{"formula": "ZrO2:(Y,Mo) in the polar Pca2₁ phase, on 12.5% and 6.25% of cation sites respectively", "case": "stress-free, Zr26Y4Mo2O64 SQS supercell, one configuration", "xc": "r²SCAN+rVV10", "volume per cation site [Å³]": 34.54, "mean polar displacement of the anions from their fluorite sites [Å]": 0.264}
{"formula": "tetragonal (P42/nmc) HfO2 with Ti on 6.25% of the cation sites", "case": "clamped to the polar phase's (111) plane at -3% biaxial strain, in its own lowest orientation, one quasi-random Hf30Ti2O64 cell", "xc": "r²SCAN+rVV10", "remark": "the tetragonal cell is distorted, and is tetragonal only on average", "volume per cation site [Å³]": 33.64, "mean in-plane stress (positive if tensile) [GPa]": 0.4}
{"formula": "Hf0.5Zr0.5O2:(Sc,Ta) in the polar Pca2₁ phase, on 6.25% and 6.25% of cation sites respectively", "case": "0 GPa, one Hf14Zr14Sc2Ta2O64 quasirandom supercell, spatially uniform +P to −P switching, cross-plane oxygen motion through Pbcm", "xc": "r²SCAN+rVV10", "volume per cation site (at the transition state) [Å³]": 32.48, "computed band gap (at the transition state) [eV]": 4.2}
{"formula": "HfO2 with the antipolar Pbca structure", "case": "polar-phase (001) in-plane lattice, ε∥ = +2%, this phase in its lowest-energy epitaxial orientation", "xc": "r²SCAN+rVV10", "volume per cation site [Å³]": 33.56, "mean in-plane stress (positive if tensile) [GPa]": 8.0}
{"formula": "Pca2_1 HfO2:(La,Sc) with 3.12% La and 3.12% Sc on the cation sublattice and 1.56% charge-compensating V_O on the O sublattice", "case": "σ = 0, Hf30LaScO63 SQS (one configuration), lowest path found for P reversal of 32 f.u., no constraint on the path", "xc": "r²SCAN+rVV10", "volume per cation site (at the transition state) [Å³]": 33.07, "computed band gap (at the transition state) [eV]": 4.0}
{"formula": "Zn-doped antipolar orthorhombic Pbca ZrO2 with 9.38% Zn on the cation sites and 4.69% charge-compensating O vacancies on the O sites", "case": "stress-free, Zr29Zn3O61 SQS supercell, one configuration", "xc": "r²SCAN+rVV10", "volume per cation site [Å³]": 33.51}
{"formula": "NaCl-type GaN with beryllium substituting for 6.25% of the cations and charge-balancing vacancies at 2.08% of the nitrogen positions", "case": "stress-free, Ga45Be3N47 SQS supercell, one configuration", "xc": "r²SCAN+rVV10", "volume per cation site [Å³]": 18.71}
{"formula": "Y-doped tetragonal (P42/nmc) Hf0.5Zr0.5O2 with Y on 12.5% of cation sites and compensating vacancies on 3.12% of O sites", "case": "lattice-matched to the polar phase's (001) plane under +2% biaxial strain, own minimum-energy orientation, cation disorder from a single Hf14Zr14Y4O62 SQS", "xc": "r²SCAN+rVV10", "remark": "the tetragonal cell is distorted, and is tetragonal only on average", "volume per cation site [Å³]": 35.18, "mean in-plane stress (positive if tensile) [GPa]": 7.6}
{"formula": "monoclinic (P21/c) Hf0.5Zr0.5O2 with Mg on 6.25% of the cation sites and compensating vacancies on 3.12% of the O sites", "case": "clamped to the polar phase's (111) plane at +2% biaxial strain, in its own lowest orientation, one quasi-random Hf15Zr15Mg2O62 cell", "xc": "r²SCAN+rVV10", "volume per cation site [Å³]": 33.56, "mean in-plane stress (positive if tensile) [GPa]": -2.0}
{"formula": "wurtzite-structure Al0.83Sc0.17N with 8.33% of its cation sites occupied by In", "case": "σ = 0, Al36Sc8In4N48 SQS (one configuration), lowest path found for P reversal of 48 f.u., no constraint on the path", "xc": "r²SCAN+rVV10", "volume per cation site (at the transition state) [Å³]": 22.94, "c/a ratio (at the transition state)": 1.569, "computed band gap (at the transition state) [eV]": 3.3}
{"formula": "Hf0.5Zr0.5O2 (Pca2₁) doped with Ce at 6.25% of the cation sublattice", "case": "(111) film, +1% biaxial strain, one Hf15Zr15Ce2O64 SQS", "xc": "r²SCAN+rVV10", "volume per cation site [Å³]": 34.41, "mean polar displacement of the anions from their fluorite sites [Å]": 0.271, "mean in-plane stress (positive if tensile) [GPa]": 3.8}
{"formula": "Pca2_1 HfO2:(La,Y) with 6.25% La and 6.25% Y on the cation sublattice and 3.12% charge-compensating V_O on the O sublattice", "case": "cell relaxed to zero stress, single Hf28La2Y2O62 SQS, all units switched together via the tetragonal structure", "xc": "r²SCAN+rVV10", "remark": "includes an atom's hop to another site; the tetragonal structure is distorted", "volume per cation site (at the transition state) [Å³]": 33.89, "computed band gap (at the transition state) [eV]": 4.5}
{"formula": "wurtzite-structure ZnO with 33.3% of its cation sites occupied by Ca", "case": "σ = 0, Zn32Ca16O48 SQS (one configuration), lowest path found for P reversal of 48 f.u., no constraint on the path", "xc": "r²SCAN+rVV10", "volume per cation site (at the transition state) [Å³]": 26.46, "c/a ratio (at the transition state)": 1.467, "computed band gap (at the transition state) [eV]": 2.1}
{"formula": "GaN (wurtzite), Zn content 25% and Zr content 25% of cation sites", "case": "stress-free, Ga24Zn12Zr12N48 SQS supercell, one configuration", "xc": "r²SCAN+rVV10", "volume per cation site [Å³]": 24.78, "c/a ratio": 1.566, "mean internal parameter u": 0.3884}
{"formula": "Pca2_1 ZrO2:(La,Ce) with 6.25% La and 3.12% Ce on the cation sublattice and 1.56% charge-compensating V_O on the O sublattice", "case": "σ = 0, Zr29La2CeO63 SQS (one configuration), lowest path found for P reversal of 32 f.u., no constraint on the path", "xc": "r²SCAN+rVV10", "remark": "the saddle is unconfirmed", "volume per cation site (at the transition state) [Å³]": 34.79, "computed band gap (at the transition state) [eV]": 2.5}
{"formula": "planar-constrained hexagonal h-AlN with 8.33% of the cations replaced by Ca and 8.33% by Si", "case": "epitaxially strained to the (0001) plane of the wurtzite phase at -1% biaxial strain, single Al40Ca4Si4N48 SQS", "xc": "r²SCAN+rVV10", "volume per cation site [Å³]": 19.07, "c/a ratio": 1.465, "mean in-plane stress (positive if tensile) [GPa]": -39.0}
{"formula": "Si:HfO2 in the antipolar Pbca phase, 6.25 cation% Si", "case": "lattice-matched to the polar phase's (001) plane under 0% biaxial strain, own minimum-energy orientation, cation disorder from a single Hf30Si2O64 SQS", "xc": "r²SCAN+rVV10", "volume per cation site [Å³]": 32.90, "mean in-plane stress (positive if tensile) [GPa]": 5.1}
{"formula": "polar o-Hf0.5Zr0.5O2 with 6.25% of the cations replaced by Sc and 1.56% of the O sites left vacant as compensation", "case": "0 GPa, one Hf15Zr15Sc2O63 quasirandom supercell, spatially uniform +P to −P switching, cross-plane oxygen motion through Pbcm", "xc": "r²SCAN+rVV10", "volume per cation site (at the transition state) [Å³]": 32.82, "computed band gap (at the transition state) [eV]": 3.8}
{"formula": "HfO2, tetragonal, S.G. P42/nmc, cation sites 12.5% In and 12.5% Nb", "case": "stress-free, Hf24In4Nb4O64 SQS supercell, one configuration", "xc": "r²SCAN+rVV10", "remark": "the tetragonal cell is distorted, and is tetragonal only on average", "volume per cation site [Å³]": 33.46}
{"formula": "Pbcn-phase Hf0.5Zr0.5O2 with Lu and Ta substituting 12.5% and 12.5% of the cations, respectively", "case": "stress-free, Hf12Zr12Lu4Ta4O64 SQS supercell, one configuration", "xc": "r²SCAN+rVV10", "volume per cation site [Å³]": 36.79}
{"formula": "Ge:Hf0.5Zr0.5O2 in the antipolar Pbca phase, 6.25 cation% Ge", "case": "lattice-matched to the polar phase's (001) plane under -3% biaxial strain, own minimum-energy orientation, cation disorder from a single Hf15Zr15Ge2O64 SQS", "xc": "r²SCAN+rVV10", "volume per cation site [Å³]": 32.66, "mean in-plane stress (positive if tensile) [GPa]": -2.3}
{"formula": "Mg-doped tetragonal (P42/nmc) ZrO2 with Mg on 6.25% of cation sites and compensating vacancies on 3.12% of O sites", "case": "lattice-matched to the polar phase's (111) plane under 0% biaxial strain, own minimum-energy orientation, cation disorder from a single Zr30Mg2O62 SQS", "xc": "r²SCAN+rVV10", "volume per cation site [Å³]": 33.39, "mean in-plane stress (positive if tensile) [GPa]": 0.2}
{"formula": "Hf0.5Zr0.5O2 in the orthorhombic Pbcn structure with 6.25% Ti substitution on the cation sublattice", "case": "lattice-matched to the polar phase's (001) plane under -1% biaxial strain, own minimum-energy orientation, cation disorder from a single Hf15Zr15Ti2O64 SQS", "xc": "r²SCAN+rVV10", "volume per cation site [Å³]": 36.30, "mean in-plane stress (positive if tensile) [GPa]": 1.7}
{"formula": "ZrO2 (Pca2₁) doped with Si at 6.25% of the cation sublattice", "case": "(001) film, -2% biaxial strain, one Zr30Si2O64 SQS", "xc": "r²SCAN+rVV10", "volume per cation site [Å³]": 32.97, "mean polar displacement of the anions from their fluorite sites [Å]": 0.234, "mean in-plane stress (positive if tensile) [GPa]": -8.5}
{"formula": "In-doped tetragonal (P42/nmc) HfO2 with In on 6.25% of cation sites and compensating vacancies on 1.56% of O sites", "case": "lattice-matched to the polar phase's (001) plane under 0% biaxial strain, own minimum-energy orientation, cation disorder from a single Hf30In2O63 SQS", "xc": "r²SCAN+rVV10", "remark": "the tetragonal cell is distorted, and is tetragonal only on average", "volume per cation site [Å³]": 33.39, "mean in-plane stress (positive if tensile) [GPa]": 0.6}
{"formula": "tetragonal P42/nmc phase of HfO2 with 25% Zr on cation sites, the dopants filling neighbouring cation planes one after another, planes normal to the polar phase's c axis", "case": "fully relaxed Hf24Zr8O64 supercell", "xc": "r²SCAN+rVV10", "volume per cation site [Å³]": 33.12}
{"formula": "Cd-doped antipolar orthorhombic Pbca ZrO2 with 3.12% Cd on the cation sites and 1.56% charge-compensating O vacancies on the O sites", "case": "stress-free, Zr31CdO63 SQS supercell, one configuration", "xc": "r²SCAN+rVV10", "volume per cation site [Å³]": 33.79}
{"formula": "non-polar orthorhombic (Pbcn) HfO2 with Sc on 12.5% of the cation sites and F on 6.25% of the anion sites", "case": "stress-free, one quasi-random Hf28Sc4O60F4 cell", "xc": "r²SCAN+rVV10", "volume per cation site [Å³]": 36.46}
{"formula": "polar o-HfO2 with 6.25% of the cations replaced by Sc and 1.56% of the O sites left vacant as compensation", "case": "cell relaxed to zero stress, single Hf30Sc2O63 SQS, all units switched together via the tetragonal structure", "xc": "r²SCAN+rVV10", "volume per cation site (at the transition state) [Å³]": 33.05, "computed band gap (at the transition state) [eV]": 4.5}
{"formula": "polar orthorhombic (Pca21) HfO2 with Ce on 6.25% of the cation sites, with the dopants filling adjacent cation planes in turn, normal to the polar phase's c axis", "case": "stress-free, Hf30Ce2O64 cell", "xc": "r²SCAN+rVV10", "volume per cation site [Å³]": 33.61, "mean polar displacement of the anions from their fluorite sites [Å]": 0.280}
{"formula": "nonpolar orthorhombic Pbcn polymorph of HfO2 in which V occupies 6.25% of the metal positions and N occupies 3.12% of the anion positions", "case": "stress-free, Hf30V2O62N2 SQS supercell, one configuration", "xc": "r²SCAN+rVV10", "volume per cation site [Å³]": 35.97}
{"formula": "layered hexagonal (held flat) GaN with Sc on 50% of the cation sites", "case": "clamped to the wurtzite phase's (0001) plane at -1% biaxial strain, one quasi-random Ga24Sc24N48 cell", "xc": "r²SCAN+rVV10", "volume per cation site [Å³]": 23.11, "c/a ratio": 1.421, "mean in-plane stress (positive if tensile) [GPa]": -22.8}